{"compound": "CuTaS3", "space_group": "Amm2, no. 38", "system": "in the NaTaS3 lattice", "method": "PBEsol", "mean distance to the nearest neighbour [Å]": 2.314, "mean distance from the Cu site to its 11 nearest neighbours [Å]": 3.196}
{"compound": "Hf2CoRu3Si4", "space_group": "C222", "system": "on the lattice of Hf2CoNi3Si4", "method": "PBEsol", "mean distance to the nearest neighbour [Å]": 2.349, "mean distance from the Ru site to its 4 nearest neighbours [Å]": 2.282}
{"compound": "α-NaFeO2-type NaInO2", "system": "in the CuInO2 lattice", "method": "PBEsol", "mean distance to the nearest neighbour [Å]": 1.982, "mean distance from the Na site to its 2 nearest neighbours [Å]": 1.930}
{"compound": "ordered In0.75Ga0.25Se", "space_group": "I-42m, no. 121", "system": "in the In3GaTe4 lattice", "method": "PBEsol", "mean distance to the nearest neighbour [Å]": 2.735, "mean distance from the Se site to its 2 nearest neighbours [Å]": 2.560}
{"compound": "HgZnSe2", "space_group": "C2/m", "system": "on the lattice of HgZnTe2", "method": "rev-vdW-DF2", "mean distance to the nearest neighbour [Å]": 2.613, "mean distance from the Se site to its 4 nearest neighbours [Å]": 2.705}
{"compound": "V2HfSi", "space_group": "Fm-3m, no. 225", "system": "uniaxial strain ∥ [001]: +3%, transverse dimensions constant", "method": "PBEsol", "remark": "doubtful", "mean distance to the nearest neighbour [Å]": 2.680, "shortest distance from V to its first shell of neighbours [Å]": 2.680, "longest distance from V to its first shell of neighbours [Å]": 2.680}
{"compound": "Zn4SbB3O10", "space_group": "Cm, no. 8", "system": "in the Cd4SbB3O10 lattice", "method": "PBE", "mean distance to the nearest neighbour [Å]": 1.590, "mean distance from the Zn site to its first shell of neighbours [Å]": 2.373}
{"compound": "NiB", "space_group": "P6_3/mmc, no. 194", "system": "in the RhB lattice", "method": "PBEsol", "mean distance to the nearest neighbour [Å]": 2.115, "mean distance from the Ni site to its 6 nearest neighbours [Å]": 2.191}
{"compound": "BiTaC2", "space_group": "P3m1, no. 156", "system": "in the BiVC2 lattice", "method": "PBE+D3(BJ)", "mean distance to the nearest neighbour [Å]": 2.118, "mean distance from the Ta site to its first shell of neighbours [Å]": 2.074}
{"compound": "InS", "space_group": "P6_3/mmc, no. 194", "system": "in the InSe lattice", "method": "PBE+D3(BJ)", "mean distance to the nearest neighbour [Å]": 2.579, "mean distance from the S site to its 3 nearest neighbours [Å]": 2.579}
{"compound": "LaInSeTe", "space_group": "R3m, no. 160", "system": "in the LaInSTe lattice", "method": "PBEsol", "mean distance to the nearest neighbour [Å]": 3.086, "mean distance from the Se site to its 3 nearest neighbours [Å]": 2.954}
{"compound": "Ga5AlP3As3", "space_group": "Cm, no. 8", "system": "uniaxial strain ∥ [100]: +2%, transverse dimensions constant", "method": "PBEsol", "mean distance to the nearest neighbour [Å]": 2.398, "shortest distance from Ga to its first shell of neighbours [Å]": 2.378, "longest distance from Ga to its first shell of neighbours [Å]": 2.471}
{"compound": "ordered Hf0.5Zr0.5Se5", "system": "2D sheet, biaxial strain ε∥ = +0.5%", "method": "LDA", "mean distance to the nearest neighbour [Å]": 2.535, "height between the outermost atoms [Å]": 5.016, "shortest distance from Hf to its first shell of neighbours [Å]": 2.678, "longest distance from Hf to its first shell of neighbours [Å]": 2.704}
{"compound": "ReMn5Pt2", "space_group": "Amm2, no. 38", "system": "uniaxial strain ∥ [001]: -2.4%, transverse dimensions constant", "method": "PBEsol", "mean distance to the nearest neighbour [Å]": 2.410, "shortest distance from Pt to its first shell of neighbours [Å]": 2.491, "longest distance from Pt to its first shell of neighbours [Å]": 2.641}
{"compound": "Sr2ZrSnO6", "space_group": "I4/m", "system": "+2.25% biaxial strain in the (001) plane, other dimensions held", "method": "r2SCAN", "mean distance to the nearest neighbour [Å]": 2.200, "shortest distance from Zr to its first shell of neighbours [Å]": 2.082, "longest distance from Zr to its first shell of neighbours [Å]": 2.121}
{"compound": "Cu3In2GaO6", "space_group": "C2/m, no. 12", "system": "in the Cu3In2AlO6 lattice", "method": "PBEsol", "mean distance to the nearest neighbour [Å]": 1.884, "mean distance from the Ga site to its 6 nearest neighbours [Å]": 2.007}